Simulation summary

1. CdSn(As₁₋ₓPₓ)₂ (x = 0.9) in I4̄2d, random-alloy phase: r2SCAN+rVV10 mean separation between nearest-neighbor cadmium and arsenic atoms 2.63 Å, mean separation between nearest-neighbor cadmium and phosphorus atoms 2.57 Å, mean separation between nearest-neighbor tin and arsenic atoms 2.59 Å, mean separation between nearest-neighbor tin and phosphorus atoms 2.52 Å
2. CdS₁₋ₓTeₓ (x = 0.1) in P6₃mc, random-alloy phase: r2SCAN+rVV10 mean separation between nearest-neighbor cadmium and sulfur atoms 2.54 Å, mean separation between nearest-neighbor cadmium and tellurium atoms 2.78 Å
3. SrₓCa₁₋ₓTa₂O₆ (x = 0.5) in Pnma, random-alloy phase: r2SCAN meta-GGA mean separation between nearest-neighbor strontium and oxygen atoms 2.57 Å, mean separation between nearest-neighbor calcium and oxygen atoms 2.51 Å
4. LuNi0.25Co0.75O3 in Pnma, random alloy: r2SCAN+U mean separation between nearest-neighbor nickel and oxygen atoms 1.96 Å, mean separation between nearest-neighbor cobalt and oxygen atoms 1.94 Å
5. LaCu1.5Rh0.5Si2 in I4/mmm, random alloy: r2SCAN meta-GGA mean separation between nearest-neighbor copper and silicon atoms 2.43 Å, mean separation between nearest-neighbor rhodium and silicon atoms 2.42 Å
6. Ca0.5Sr3.5IrO6 in R-3c, random alloy: r2SCAN meta-GGA mean separation between nearest-neighbor calcium and oxygen atoms 2.49 Å, mean separation between nearest-neighbor strontium and oxygen atoms 2.61 Å
7. ZnₓRu₁₋ₓSe (x = 0.933) in F4̄3m, random-alloy phase: r2SCAN meta-GGA (remark: Its Ru was calculated without spin, though such an ion may have a moment. In our three tests the state with spin was the lower, so these values may be a wrong state's) mean separation between nearest-neighbor zinc and selenium atoms 2.45 Å, mean separation between nearest-neighbor ruthenium and selenium atoms 2.41 Å
8. (AgₓCu₁₋ₓ)₂CdSiS₄ (x = 0.625) in Pmn2₁, random-alloy phase: r2SCAN meta-GGA mean separation between nearest-neighbor silver and sulfur atoms 2.53 Å, mean separation between nearest-neighbor copper and sulfur atoms 2.33 Å
9. PdTe0.75Sb0.25 in P63/mmc, random alloy: r2SCAN meta-GGA mean separation between nearest-neighbor palladium and tellurium atoms 2.81 Å, mean separation between nearest-neighbor palladium and antimony atoms 2.77 Å
10. Ti0.75Ta0.25Fe2 in P63/mmc, random alloy: r2SCAN meta-GGA average first-neighbour Ti–Ti interatomic distance 2.95 Å, mean separation between nearest-neighbor titanium and tantalum atoms 2.98 Å, mean separation between nearest-neighbor titanium and iron atoms 2.83 Å, average first-neighbour Ta–Ta interatomic distance 2.96 Å, mean separation between nearest-neighbor tantalum and iron atoms 2.83 Å
11. Cu₁₋ₓPtₓ (x = 0.254) in Fm3̄m, random-alloy phase: r2SCAN meta-GGA average first-neighbour Cu–Cu interatomic distance 2.59 Å, mean separation between nearest-neighbor copper and platinum atoms 2.62 Å, average first-neighbour Pt–Pt interatomic distance 2.71 Å
12. WₓCr₁₋ₓTe₂ (x = 0.875) in P6₃/mmc, random-alloy phase: r2SCAN+rVV10 mean separation between nearest-neighbor tungsten and tellurium atoms 2.73 Å, mean separation between nearest-neighbor chromium and tellurium atoms 2.68 Å
13. PbₓMg₁₋ₓSe (x = 0.756) in Fm3̄m, random-alloy phase: r2SCAN+rVV10 mean separation between nearest-neighbor lead and selenium atoms 3.06 Å, mean separation between nearest-neighbor magnesium and selenium atoms 2.85 Å
14. NiₓFe₁₋ₓWO₄ (x = 0.5) in P2/c, random-alloy phase: r2SCAN+U mean separation between nearest-neighbor nickel and oxygen atoms 2.08 Å, mean separation between nearest-neighbor iron and oxygen atoms 2.12 Å
15. Al0.254Pt0.746 in Fm-3m, random alloy: r2SCAN meta-GGA average first-neighbour Al–Al interatomic distance 3.00 Å, mean separation between nearest-neighbor aluminum and platinum atoms 2.68 Å, average first-neighbour Pt–Pt interatomic distance 2.83 Å
16. (LuₓSc₁₋ₓ)₂Si₂O₇ (x = 0.65) in C2/m, random-alloy phase: r2SCAN meta-GGA mean separation between nearest-neighbor lutetium and oxygen atoms 2.22 Å, mean separation between nearest-neighbor scandium and oxygen atoms 2.14 Å